Calculated properties

NaMoO3 (P21/c) by r2SCAN+U -> net spin moment 0.00 μB per atom
Zn<sub>5</sub>Al<sub>4</sub> (I4/mmm, tetragonal) by DFT-r2SCAN -> net spin moment 0.00 μB per atom
SrCa<sub>7</sub>Ti<sub>8</sub>O<sub>24</sub> (I-4m2, tetragonal) by DFT-HSE06 -> net spin moment 0.00 μB per atom
Ta<sub>5</sub>H<sub>3</sub> (P1, triclinic) by DFT-r2SCAN -> net spin moment 0.00 μB per atom
InGaTe<sub>3</sub> (Cc, monoclinic) by DFT-HSE06 -> net spin moment 0.00 μB per atom
LiCd<sub>3</sub> (P6<sub>3</sub>/mmc, hexagonal) by DFT-r2SCAN -> net spin moment 0.00 μB per atom
Ba<sub>2</sub>LuAgO<sub>4</sub> (P4/mmm, tetragonal) by DFT-r2SCAN -> net spin moment 0.00 μB per atom
InZr<sub>2</sub>S<sub>4</sub> (P2/m, monoclinic) by DFT-r2SCAN -> net spin moment 0.00 μB per atom